Calculated properties

Compound & Space group & System & Method & Remark & Result & measured \\
\hline
LiCd2InTe2Se2 & Fmm2 & - & DFT-PBEsol & - & direction-averaged hole mass m$_h$ (harmonic mean) 0.258 m0; polycrystalline shear modulus in the Voigt-Reuss-Hill approximation 13.27 GPa; polycrystalline Young's modulus (Hill) 35.44 GPa; Γ-point frequency of the computational cell's topmost phonon branch 324.4 cm⁻¹; energy of mixing ΔE$_{mix}$ (reference states: LiCd$_2$InTe$_4$ and LiCd$_2$InSe$_4$, both in space group I$\bar{4}$2m) 9.951 meV/atom; ν$_{VRH}$ 0.335 & - \\
yttrium lutetium indium oxide Y$_2$LuInO & P4/mmm & P = 15 GPa & PBEsol+SOC & - & density of states N(E) averaged over approximately E$_F$ ± 0.2 eV 0.479 states/eV per atom & - \\
cesium rubidium sulfide CsRbS & P4$_2$/mmc & - & DFT-PBEsol & - & elastic Debye temperature θ$_D$ 135.3 K & - \\
ZnInPS & R3m & - & hybrid DFT (HSE06) & - & calculated band-gap energy 1.70 eV & - \\
CsGeSbCl$_6$ & P312 & same cell size and shape as CsGeSbBr$_6$ & DFT (r2SCAN) & without LO-TO splitting & top zone-centre optical mode 232 cm⁻¹ & - \\
zinc-blende GaAs & F-43m & - & hybrid DFT (HSE06) & - & calculated band-gap energy 1.38 eV & band gap 1.42 eV (300 K, bulk) \\
chalcopyrite MgGeP$_2$ & - & - & DD-RSH-CAM & - & calculated band-gap energy 2.19 eV & MgGeP2 (sphalerite, F-43m): band gap 2.0 eV \\
CaAl2SeTe3 & P1 & - & DFT (r2SCAN) & - & m$_e$* 0.67 m0 & - \\
CsGeSbI$_6$ & P312 & - & DFT (r2SCAN) & without LO-TO splitting & top zone-centre optical mode 161 cm⁻¹ & - \\
Y-Rh-Au-Cu compound YRhAuCu & Pmmm & same cell size and shape as YRhAuAg & DFT (r2SCAN) & - & EPC constant λ 0.119; electron mean free path λ (300 K) 33.95 nm & - \\
ordered Sr$_{0.5}$Ca$_{0.5}$O & I4$_1$/amd & - & vdW-DF-C09 & - & average volume per atom 15.2 Å^3/atom & - \\
Mg-Sc-Pt compound MgScPt & Cmcm & ε$_{biax}$ = -4.5% in the (001) plane, all other strains zero & PET-OMat-S (machine-learned potential) & without LO-TO splitting & top zone-centre optical mode 397 cm⁻¹ & - \\